DFT results

When one H2O molecule in SnO2 in the amorphous state is calculated with r2SCAN on r2SCAN+rVV10 geometries (remark: not checked against measurements; a learned potential made the glass; for the intact gas, which may also react with the glass), the dissolution energy at the most favourable site (referenced to the free gas, negative for binding, 5-cell median) is -0.48 eV.
We ran ωB97M-V/SMD//B3LYP-D4 on the aqueous HfF3-OHf(OH)3 + F⁻ reaction (Hf–O cleavage, HfO2 cluster model) (3 further explicit waters, etchant at 1 mol/L, a path on which the metal first binds the new group) (remark: this method missed its lab check; includes the metal's uptake of water; the metal may hold too few waters; forms with a further bridge, which can be much lower, were left out) and found that its relative electronic energy of the pre-reactive complex (separated reactants set to zero) is -187.0 kJ mol⁻¹, its ΔE‡_el (separated reactants → TS1, Hf-F bond formation) is -164.9 kJ mol⁻¹, its electronic energy of the pre-cleavage intermediate bearing a new non-water ligand on the metal, referenced to the free reactants is -257.6 kJ mol⁻¹, its electronic energy of the second saddle point (Hf-O breaking) relative to the separated-reactant asymptote is -182.4 kJ mol⁻¹ and its electronic energy change from the isolated reactants to the product complex is -206.8 kJ mol⁻¹.
We ran rev-vdW-DF2 on the reaction IrCl3* → IrCl2* + Cl* on Si-terminated IrSi(011) (axes b < a < c) precovered with 19.1 Ir per nm² (1.57 nm² cell) (remark: the surface itself rearranges) and found that its r(Ir···Cl) of the scissile bond in the transition structure is 2.91 Å, its rigid-slab imaginary frequency at the first-order saddle point, given as a positive number is 48 cm^-1, its Bader charge on the adsorbate in the transition state (net) is -0.75 e and its ZPE(TS) − ZPE(reactant state) is -0.01 eV.
We ran optB86b-vdW on r2SCAN geometries on vacancy-mediated migration of manganese in B2 Ti1 (P6/mmm) (on Ti's site, paired with a vacancy of Ti) and found that its local magnetic moment on Mn in the most stable configuration is 1.64 Bohr magnetons.